DFT results

tetragonal CuInSe2(110)/tetragonal CdGeAs2(110) interface by r²SCAN+rVV10 (remark: not checked against measurements) -> VBM of CuInSe2 relative to CdGeAs2 0.06 eV, CBM of CuInSe2 relative to CdGeAs2 -0.04 eV
Se substituting for Si at the Er3Si5(11-21)/Si(001) interface, 1.69 × 10¹⁴ atoms per square centimeter by r²SCAN (remark: another sort of site lies lower; a lone dopant may differ; an idealized interface; this method failed its lab check) -> energy on the substitutional site in the interior of Si relative to the main interface site 2.60 eV, substitutional impurity energy in the seventh atomic plane of silicon, referenced to the principal interface site 2.56 eV, energy difference ΔE (substitutional site in the 3rd Si atomic plane minus main interfacial site) 1.86 eV, energy with respect to the main interfacial site when replacing Si in the first atomic layer of silicon 0.72 eV, E(Si site, 1st atomic layer of Er3Si5) − E(main interface site) 0.00 eV, E(interstitial at interface) − E(main interface site) -0.12 eV
largely disordered BeW gate on amorphous HfSiO4, with 2 O/nm² at the interface by r²SCAN with HSE06 band edges (remark: a learned potential made the glass; doubtful) -> hole barrier height 4.452 eV
Si(111)/Er3Si5 interface, with P segregated at the interface by r²SCAN with HSE06 band edges (remark: this method failed its lab check; 4f levels left out) -> electron barrier height 0.15 eV, hole barrier height 0.97 eV